Computed values

| Compound | Space group | Case | Theory | Result |
|---|---|---|---|---|
| AlYSc2O6 | P4/mmm | - | PBEsol | density ρ 3.968 g cm⁻³; average nearest-neighbour interatomic distance 2.146 Å; unit-cell parameter a 3.926 Å; c-axis lattice parameter 8.195 Å; ⟨d⟩ from the Al site to its 12 NNs 3.029 Å |
| FeNaKF4 | No. 107 | - | PBE+U | magnetization M 0.00 Bohr magnetons per atom |
| ReMo3S4Se4 | No. 156 | -2.25% biaxial strain parallel to (0001) | PBE+D3(BJ) | calculated E_gap 0.00 eV |
| WMo3S4Se4 | Cm | +1.5% uniaxial strain along [001] | PBE+D3(BJ) | mean atomic volume 18.8 A^3/atom |